DFT results

## formation of the W(NH$_2$)⁺/Cl⁻ ion pair in electron collisions with free WCl(NH$_2$) molecules
CCSD(T)//ωB97X-D3(BJ) results
remark: not checked against measurements; a ground state's spin is unsure
thermochemical threshold energy at 0 K: 7.89 eV

## gas-phase dissociative electron attachment e⁻ + IrMe2 → IrMe⁻ + CH3
PBE0-D3(BJ)//ωB97X-D3(BJ) results
remark: not checked against measurements
thermochemical threshold energy at 0 K: 1.61 eV

## the gas-phase dissociative electron attachment e⁻ + ZrClBr3 → ZrClBr2⁻ + Br
ωB97M-V//ωB97X-D3(BJ) results
remark: not checked against measurements; a ground state's spin is unsure
thermochemical threshold energy at 0 K: 2.57 eV

## ion-pair dissociation of gaseous IrO into Ir⁺ and O⁻ by electron impact
ωB97M-V//ωB97X-D3(BJ) results
remark: not checked against measurements; a ground state's spin is unsure
thermochemical threshold energy at 0 K: 11.94 eV

## Cl-loss channel forming RuHCl$_2$⁻ in DEA to gaseous RuHCl$_3$
CCSD(T)//ωB97X-D3(BJ) results
remark: not checked against measurements; some of this molecule's thresholds have a large triples correction; a ground state's spin is unsure
thermochemical threshold energy at 0 K: -0.11 eV

## formation of the GeH$_2$(SH)⁺/H⁻ ion pair in electron collisions with free GeH$_3$(SH) molecules
CCSD(T)//ωB97X-D3(BJ) results
remark: not checked against measurements
thermochemical threshold energy at 0 K: 10.09 eV

## gas-phase electron-impact dissociative ionization e + BO(OH) → BO⁺ + OH + 2e
B2GP-PLYP-D3(BJ)//ωB97X-D3(BJ) results
remark: not checked against measurements
thermochemical threshold energy at 0 K: 19.14 eV

## the gas-phase dissociative electron attachment e⁻ + RuI2(CO)4 → RuI(CO)4⁻ + I
PBE0-D3(BJ)//ωB97X-D3(BJ) results
remark: not checked against measurements
thermochemical threshold energy at 0 K: -0.65 eV

## the gas-phase dissociative electron attachment e⁻ + InCl2(NMe3) → InCl(NMe3) + Cl⁻
PBE0-D3(BJ)//ωB97X-D3(BJ) results
remark: not checked against measurements
thermochemical threshold energy at 0 K: -1.09 eV

## dissociation of an isolated CrO$_2$Cl$_2$ molecule into CrOCl$_2$ and O⁻ upon capture of a free electron
CCSD(T)//ωB97X-D3(BJ) results
remark: not checked against measurements; some of this molecule's thresholds have a large triples correction
thermochemical threshold energy at 0 K: 3.07 eV

## gas-phase dissociative electron attachment e⁻ + Si(OMe)3(OPh) → Si(OMe)2(OPh) + OCH3⁻
ωB97M-V//ωB97X-D3(BJ) results
remark: not checked against measurements
thermochemical threshold energy at 0 K: 3.90 eV

## gas-phase electron-impact dissociative ionization e + BCl(OH)$_2$ → BCl(OH)⁺ + OH + 2e
PBE0-D3(BJ)//ωB97X-D3(BJ) results
remark: not checked against measurements
thermochemical threshold energy at 0 K: 13.27 eV

## gas-phase dissociative ionization e⁻ + MoCp2(OH) → MoCp2⁺ + OH + 2 e⁻
PBE0-D3(BJ)//ωB97X-D3(BJ) results
remark: not checked against measurements
thermochemical threshold energy at 0 K: 8.82 eV

## the gas-phase dissociative electron attachment e⁻ + SbHMe2 → SbHMe + CH3⁻
ωB97M-V//ωB97X-D3(BJ) results
remark: not checked against measurements
thermochemical threshold energy at 0 K: 2.40 eV

## the gas-phase dissociative ionization e⁻ + SiMe2(NEt2) → SiMe(NEt2) + CH3⁺ + 2 e⁻
ωB97M-V//ωB97X-D3(BJ) results
remark: not checked against measurements
thermochemical threshold energy at 0 K: 11.68 eV

## gas-phase ion-pair formation e⁻ + Al(vinyl)2 → Al(vinyl)⁺ + C2H3⁻ + e⁻
CCSD(T)//ωB97X-D3(BJ) results
remark: not checked against measurements
thermochemical threshold energy at 0 K: 9.45 eV

## the gas-phase ion-pair formation e⁻ + [CuCl]2 → CuCl⁺ + CuCl⁻ + e⁻
PBE0-D3(BJ)//ωB97X-D3(BJ) results
remark: not checked against measurements
thermochemical threshold energy at 0 K: 10.75 eV

## the gas-phase dissociative ionization e⁻ + Mo(CO)2(PH3) → Mo(CO)(PH3)⁺ + CO + 2 e⁻
B2GP-PLYP-D3(BJ)//ωB97X-D3(BJ) results
remark: not checked against measurements
thermochemical threshold energy at 0 K: 8.81 eV

## dissociation of an isolated TaHCl$_3$ molecule into TaCl$_3$ and H⁻ upon capture of a free electron
ωB97M-V//ωB97X-D3(BJ) results
remark: not checked against measurements; a ground state's spin is unsure; spin-contaminated
thermochemical threshold energy at 0 K: 2.02 eV

## gas-phase ion-pair formation e⁻ + Nb(O)Me2 → Nb(O)Me⁺ + CH3⁻ + e⁻
r2SCAN-D4//ωB97X-D3(BJ) results
remark: not checked against measurements
thermochemical threshold energy at 0 K: 10.35 eV

## gas-phase dissociative ionization e⁻ + Zn(iPr) → Zn + iPr⁺ + 2 e⁻
B2GP-PLYP-D3(BJ)//ωB97X-D3(BJ) results
remark: not checked against measurements
thermochemical threshold energy at 0 K: 7.64 eV

## gas-phase ion-pair formation e⁻ + IrCp(CO)(py) → IrCp(py)⁻ (rearranged) + CO⁺ + e⁻, py: pyridine
B2GP-PLYP-D3(BJ)//ωB97X-D3(BJ) results
remark: not checked against measurements
thermochemical threshold energy at 0 K: 15.36 eV

## gas-phase dissociative ionization e⁻ + Ru(OMe) → Ru⁺ + OCH3 + 2 e⁻
B2GP-PLYP-D3(BJ)//ωB97X-D3(BJ) results
remark: not checked against measurements; an atom's spin-orbit lowering may be too small
thermochemical threshold energy at 0 K: 9.94 eV

## ReO$_2$(OH)⁺ formation from gas-phase ReO$_3$(OH) (e⁻ + ReO$_3$(OH) → ReO$_2$(OH)⁺ + O + 2e⁻)
CCSD(T)//ωB97X-D3(BJ) results
remark: not checked against measurements; some of this molecule's thresholds have a large triples correction
thermochemical threshold energy at 0 K: 15.31 eV

## the gas-phase ion-pair formation e⁻ + SiF4(NMe3) → SiF3(NMe3)⁺ + F⁻ + e⁻
ωB97M-V//ωB97X-D3(BJ) results
remark: not checked against measurements
thermochemical threshold energy at 0 K: 8.27 eV

## gas-phase ion-pair formation e⁻ + Cu(acac)(C2H4) → Cu(C2H4)⁺ + acac⁻ + e⁻, acac: acetylacetonato
r2SCAN-D4//ωB97X-D3(BJ) results
remark: not checked against measurements
thermochemical threshold energy at 0 K: 8.41 eV

## the gas-phase dissociative electron attachment e⁻ + GeMe2Br → GeMe2⁻ + Br
CCSD(T)//ωB97X-D3(BJ) results
remark: not checked against measurements
thermochemical threshold energy at 0 K: 1.96 eV

## gas-phase ion-pair formation e⁻ + BH3(py) → BH2(py)⁺ + H⁻ + e⁻, py: pyridine
r2SCAN-D4//ωB97X-D3(BJ) results
remark: not checked against measurements
thermochemical threshold energy at 0 K: 8.41 eV

## Ta(SiH$_3$)Cl$_3$⁺ formation from gas-phase Ta(SiH$_3$)Cl$_4$ (e⁻ + Ta(SiH$_3$)Cl$_4$ → Ta(SiH$_3$)Cl$_3$⁺ + Cl + 2e⁻)
B2GP-PLYP-D3(BJ)//ωB97X-D3(BJ) results
remark: not checked against measurements
thermochemical threshold energy at 0 K: 10.98 eV

## gas-phase dissociative electron attachment e⁻ + PtMe3(OH) → PtMe3 + OH⁻
B2GP-PLYP-D3(BJ)//ωB97X-D3(BJ) results
remark: not checked against measurements
thermochemical threshold energy at 0 K: 1.42 eV

## gas-phase dissociative ionization e⁻ + ZnEt(iPr) → Zn(iPr)⁺ + C2H5 + 2 e⁻
ωB97M-V//ωB97X-D3(BJ) results
remark: not checked against measurements
thermochemical threshold energy at 0 K: 9.50 eV

## SeO(OH)⁺ formation from gas-phase SeO$_2$(OH) (e⁻ + SeO$_2$(OH) → SeO(OH)⁺ + O + 2e⁻)
ωB97M-V//ωB97X-D3(BJ) results
remark: not checked against measurements
thermochemical threshold energy at 0 K: 11.47 eV